Simulation summary

Task: estimate the PBEsol result for the (10-10) face of Zr3O in #167 (8.1 Å film).
Answer: surface energy 2.0 J/m²

Task: estimate the PBEsol result for the (100) face of PtSnSe in #29 (9.4 Å film).
Answer: surface energy 1.0 J/m²

Q: What does MACE-MPA-0+D3(BJ) (machine-learned potential) give for the (001) face of Mg2GeO4 in #70 (8.1 Å film)?
A: The surface energy is 1.4 J/m².

Q: What does PET-MAD-S 1.6 (machine-learned potential) give for the (010) face of SrSb2 in #11 (10.8 Å film)?
A: The surface energy is 0.6 J/m².